Simulation summary

[RPBE] Ba3ZrTi2O9 (space group Pmm2), external pressure of 16 GPa: conduction-band effective mass = 0.79 mₑ
[DFT-PBEsol] fcc ruthenium: B0 = 346 GPa; vs lab value: Ru (hexagonal, P63/mmc): bulk modulus = 321 GPa
[DFT (LDA)] ZnSnN2 (space group Ima2): mean atomic volume = 16 Å3/atom
[DFT-PBEsol] Ge2Sb2Se2Te3 (space group Cm), (100) in-plane biaxial strain of -1.5%: calculated E_gap = 0.0 eV
[DFT-PBE] WMo2Ni2 (space group C2/m): minimum first-shell distance around Mo = 2.596 angstrom, longest Mo–neighbour distance in the first coordination sphere = 3.062 angstrom
[PBEsol+D3(BJ)] Sn2BiPCl2, atomically thin sheet (remark: doubtful): ionization energy = 4.6 eV
[DFT-PBEsol] W3GeSi5 (space group Fmm2), external pressure of 7.5 GPa: calculated E_gap = 0.0 eV
[DFT-PBEsol] HfNbC2 (space group P4/mmm): C13 = 114.2 GPa, C33 = 640.4 GPa, C44 = 179.8 GPa, Poisson's ratio (Hill) = 0.209, vL (polycrystal) = 7.302 km/s, vt (polycrystal) = 4.431 km/s
[GW (G0W0 from PBE)] cubic rubidium cadmium chloride: calculated E_gap = 3.5 eV
[optB88-vdW] CaLaAl2O6 (space group Fm-3m): calculated E_gap = 0.0 eV
[DFT-PBE] ordered Sn0.5Si0.5O2 (space group P2_1), cell parameters taken from GeSiO4: average nearest-neighbor distance = 1.747 angstrom, Sn-site bond length averaged over the 4 nearest neighbours = 1.959 angstrom
[hybrid DFT (HSE06)] ferrous sulfate (FeSO4) (space group Cmcm), cell parameters taken from FeSeO4: calculated E_gap = 0.0 eV